Calculated properties

## gas-phase dissociation SiCpH2⁺ → SiCpH + H⁺
ωB97M-V//ωB97X-D3(BJ) results
remark: not checked against measurements
reaction energy for dissociation at 0 K: 9.50 eV

## electron-impact dissociative attachment of MoF3Cl3 gas forming MoF3Cl2 and Cl⁻
r²SCAN-D4//ωB97X-D3(BJ) results
remark: not checked against measurements
0 K thermochemical threshold energy: -1.49 eV